DFT results

body-centered cubic Mo, under biaxial strain of +0.75% in the (001) plane
functional: DFT-PBE
mass density: 10.01 g cm⁻³
mean nearest-neighbour (NN) spacing: 2.745 Å
shortest Mo–neighbor distance in the first coordination shell: 2.745 Å
maximum first-shell bond length around molybdenum: 2.745 Å
strain along the (001) plane normal: -0.461 %
measured: unstrained Mo (bc cubic, Im-3m): density = 10.2 g/cm³ (293 K)

rock-salt SnS
functional: DFT-PBEsol
mass density: 5.303 g cm⁻³
mean nearest-neighbour (NN) spacing: 2.869 Å
unit-cell parameter a: 5.737 Å
average S-site bond length (6 nearest neighbors): 2.869 Å
measured: a = 5.8 Å (NaCl type, 298 K); SnS (orthorhombic, Pnma): density = 5.2 g/cm³